First-principles data

When Ba2Sr2Nb2O9 in P-3 is calculated with r2SCANh, the V/N is 16.1 Å³/atom. When Ca2HfO4 in Pbam is calculated with r2SCAN meta-GGA, the V/N is 13.1 Å³/atom. We ran r2SCAN meta-GGA on manganese dichloride (MnCl2) in P-31m and found that its V/N is 21.7 Å³/atom. We ran r2SCAN+rVV10 on (AsCl3)(AsF3) in P-1 and found that its V/N is 22.2 Å³/atom. When gallium orthotantalate (GaTaO4) in P21212 is calculated with r2SCAN+rVV10, the V/N is 10.7 Å³/atom. When Li6AlSi in R-3m is calculated with DFT (PBE), the V/N is 15.6 Å³/atom. When Tl2Mg3Te4 in P42/nnm is calculated with r2SCAN+rVV10, the V/N is 32.9 Å³/atom. We ran DFT (PBE) on VWC2 in P63/mmc and found that its V/N is 9.8 Å³/atom.